Formula; Case; Functional; Remark; Result
non-crystalline Ta2O5; Ni in an interstitial position, mean across sites; DFT-HSE06; "this method failed its lab check; a learned potential made the glass"; "effective on-site correlation energy U at charge +2 2.41 eV; effective on-site correlation energy U at charge +1 1.27 eV"
amorphous ZrO2; Se on O's site, mean over sites; DFT-HSE06; "this method failed its lab check; a learned potential made the glass; only 3 of 6 sites gave a value"; effective on-site correlation energy U at charge 0 2.60 eV
amorphous SrTiO3; interstitial C, mean over sites; DFT-HSE06; "this method failed its lab check; a learned potential made the glass; only 2 of 6 sites gave a value"; "effective on-site correlation energy U at charge -2 0.88 eV; effective on-site correlation energy U at charge -3 -1.23 eV"
non-crystalline Al2HfO5; Cu replacing Hf, mean across sites; DFT-HSE06; "this method failed its lab check; a learned potential made the glass"; effective on-site correlation energy U at charge -2 2.26 eV